According to r2SCAN, LiHoO2 (space group P21/c) has a hydrogenic donor ionization energy E<sub>D</sub> of 61.01 meV, an effective Bohr radius of a hydrogenic donor of 9.7 Å and a static dielectric constant for point-charge screening of 12.2. At the HSEsol level, Y<sub>7</sub>Al<sub>24</sub>CrO<sub>48</sub> (space group C2) shows a crystallographic density D<sub>x</sub> of 4.19 g/cm3 and a decomposition energy (negative if stable) of 71 meV/atom. At the r2SCAN level, a (121)-oriented orthorhombic perovskite lanthanum manganite surface shows a workfunction of 4.25 eV. At the r2SCAN level, a (0001)-oriented LaNi<sub>3</sub>Ge<sub>2</sub> surface (space group P6<sub>3</sub>/mmc) (remark: on the La side of (0001), nearest to La) shows a r2SCAN H<sub>2</sub>(g) dissociative chemisorption barrier of 0.09 eV and a H<sub>2</sub> dissociation TS energy (r2SCAN) of 0.09 eV. According to r2SCANh, Ca16HfGe15N32 (space group I-4) has a cell volume per atom of 13.3 Å³/atom. According to r2SCAN, HfTi<sub>3</sub>C<sub>4</sub> (space group Pm-3m) has a shear modulus G of 190 GPa and an E-modulus of 456 GPa. According to r2SCAN+rVV10, from the elastic constants, LiCdInSe<sub>3</sub> (space group P2<sub>1</sub>) has a compressional wave speed in the polycrystal of 3.47 km s⁻¹, a shear-wave speed in the polycrystal of 1.70 km s⁻¹ and a Debye characteristic temperature from elastic data of 190 K. At the LDA level, Ti<sub>2</sub>GeSi<sub>3</sub> (space group C222<sub>1</sub>) shows a bulk modulus K of 153 GPa.